DFT results

Within r2SCAN meta-GGA, substitutional C on Si sites at the CoSi(001)/TiN(111) interface (B20 CoSi, Ti-terminated TiN) (Si-site substitutional solute 0.5 Å off the interface plane, 1 solute per 1.15 nm², 6:15 surface-cell ratio, 0° in-plane rotation, TiN under 1.5% and -2.4% strain) (remark: not checked against measurements; an idealized interface, with no sites tried inside the TiN; may not be fully relaxed; the host has moments that may be an artifact; the interface was relaxed in a higher electronic state; the solute relaxes over 1 Å off that site) is found to have a ΔE_seg from a substitutional site in bulk CoSi (negative = attractive) of -2.06 eV.